Calculations on Hf3Nb2C5 in R-3m (+2.4% biaxial strain in the (0001) plane, other dimensions held) with MACE-MPA-0 (machine-learned potential) yield an elastic strain energy of 28.92 meV/atom and a mean in-plane stress (negative in compression) of 15.18 GPa. With optB88-vdW, we obtain for Ta2O5 in C2/m (-1% biaxial strain in the (001) plane) an elastic strain energy of 3.558 meV/atom and a mean in-plane stress (negative in compression) of -4.284 GPa. Calculations on Na2IrO3 in C2/m, no. 12 (-4.5% biaxial strain in the (001) plane, other dimensions held) with SevenNet-0 (machine-learned potential) yield an elastic strain energy of 35.20 meV/atom and a mean in-plane stress (negative in compression) of -11.51 GPa. Calculations on Na3Ag2F5 in Immm (-2% uniaxial strain along [001]) with DFT (PBE) yield an elastic strain energy of 0.936 meV/atom and a stress along the uniaxial loading direction (positive for tension) of -0.927 GPa. With GFN1-xTB (tight binding), we obtain for delta′-Ti2N (-0.8% biaxial strain in the (001) plane) an elastic strain energy of 0.897 meV/atom and a mean in-plane stress (negative in compression) of -1.819 GPa. With PET-MAD-S 1.6 (machine-learned potential), we obtain for CsKAgBiBr6 in F-43m, no. 216 (+0.75% biaxial strain in the (110) plane) an elastic strain energy of -0.429 meV/atom and a mean in-plane stress (negative in compression) of 0.126 GPa. Calculations on ZrTi3N4 in R-3m, no. 166 (-1.5% biaxial strain in the (0001) plane) with PET-OMat-S (machine-learned potential) yield an elastic strain energy of 6.452 meV/atom and a mean in-plane stress (negative in compression) of -6.943 GPa. With LAK, we obtain for KNbO3 in Pm-3m (+1% biaxial strain in the (001) plane) an elastic strain energy of 3.066 meV/atom and a mean in-plane stress (negative in compression) of 4.253 GPa. With PET-OMat-S (machine-learned potential), we obtain for NaY2FeO6 in R-3 (+3% uniaxial strain along [0001], other dimensions held) an elastic strain energy of 4.189 meV/atom and a stress along the uniaxial loading direction (positive for tension) of 3.522 GPa. With PBEsol+SOC, we obtain for Cd2SSe in P4/mmm, no. 123 (+0.8% uniaxial strain along [001]) an elastic strain energy of 0.449 meV/atom and a stress along the uniaxial loading direction (positive for tension) of 0.839 GPa. With SevenNet-0 (machine-learned potential), we obtain for Fe2Pt3 in R-3m, no. 166 (-1.5% biaxial strain in the (0001) plane, other dimensions held) an elastic strain energy of 21.69 meV/atom and a mean in-plane stress (negative in compression) of -18.11 GPa. With DFT (PBEsol), we obtain for Cd2PI in R3m (+1% uniaxial strain along [1-100]) an elastic strain energy of 0.401 meV/atom and a stress along the uniaxial loading direction (positive for tension) of 0.487 GPa. Calculations on ZrMoS4 in P-6m2, no. 187 (-1.6% uniaxial strain along [0001]) with GFN1-xTB (tight binding) (remark: doubtful: it relaxed to a cell whose proportions differ from the given one's by over 8%) yield an elastic strain energy of 1.305 meV/atom and a stress along the uniaxial loading direction (positive for tension) of -1.311 GPa. Calculations on WMoSSe3 in P3m1, no. 156 (+2% biaxial strain in the (0001) plane) with CHGNet 0.3.0+D3(BJ) (machine-learned potential) yield an elastic strain energy of 10.30 meV/atom and a mean in-plane stress (negative in compression) of 4.244 GPa. Calculations on SnPbSeTe in P4/mmm (+3% uniaxial strain along [001], other dimensions held) with PET-OMAD-S (machine-learned potential) yield an elastic strain energy of 8.951 meV/atom and a stress along the uniaxial loading direction (positive for tension) of 3.013 GPa. Calculations on In3NAsSb in P3m1 (+1.6% biaxial strain in the (0001) plane, other dimensions held) with DFT-LDA (remark: doubtful: it includes the strain energy of another functional's geometry) yield an elastic strain energy of 10.14 meV/atom.